DFT results

crystal	space group	method	result
EuHI	P4/nmm	r²SCAN+rVV10	net spin moment 2.33 μB/atom
CsZn2CrBr8	R-3	r²SCAN+U+rVV10	convex hull distance ΔE_hull 49 meV per atom; density 4.54 g cm⁻³
rhombohedral intermetallic HgIn	R-3m	r2SCAN	ΔHf -0.02 eV/atom
orthorhombic calcium magnesium telluride CaMgTe2	Pmmn	r²SCAN+rVV10	electron DOS mass mde 0.74 m0; effective density of states in the conduction band at 300 K 1.6e+19 cm^-3; energy separation between the two lowest conduction bands 0.00 eV; mh* 0.58 m0; hole density-of-states effective mass 0.59 m0; effective density of states for holes at T = 300 K 1.1e+19 cm^-3
tetragonal yttrium nickel zinc silicide Y2Ni4ZnSi3	P-4m2	r2SCAN	reflectance at 450 nm 39 %; reflectance at 550 nm 54 %; reflectance at 633 nm 53 %; reflectance at 650 nm 53 %
rhombohedral indium tungsten oxide In6WO12	R-3	GW (G0W0@r²SCAN)	calculated Eg 3.75 eV
Fr4HgP2	R-3m	r²SCAN+rVV10	Bader volume averaged over Fr sites 47.0 Å3; Bader volume averaged over Hg sites 34.7 Å3; Bader volume averaged over P sites 43.2 Å3
monoclinic intermetallic Cs3NaMg2Pb2	Pm	r2SCAN	calculated Eg^dir (with SOC) 0.34 eV
CsCuScCl5	C2/c	r²SCAN+rVV10	electron DOS mass mde 2.2 m0; effective density of states in the conduction band at 300 K 7.9e+19 cm^-3; energy separation between the two lowest conduction bands 0.13 eV; mh* 7.2 m0; hole density-of-states effective mass 6.2 m0; effective density of states for holes at T = 300 K 3.9e+20 cm^-3
tetragonal lithium phosphide LiP7	I4_1/acd	r2SCAN	C11 37.8 GPa; C12 10.0 GPa; C13 12.0 GPa; C33 58.5 GPa; C44 18.1 GPa; C66 6.6 GPa
hexagonal intermetallic YNi3Cu2	P6/mmm	r2SCAN	zz component of the Cu electric-field-gradient tensor in its principal axis system -5.31 ×10²¹ V/m²; quadrupole asymmetry parameter for copper 0.00; Cu quadrupolar coupling constant CQ (absolute value) 28.2 MHz; highest pure quadrupole resonance frequency of copper 14.1 MHz
trigonal Cs3CmSb2O6	P-3m1	r2SCAN	mean net atomic charge of Cs from Bader analysis 0.82 e; average Bader charge of Cm 2.19 e; mean net atomic charge of Sb from Bader analysis 1.70 e; mean net atomic charge of O from Bader analysis -1.34 e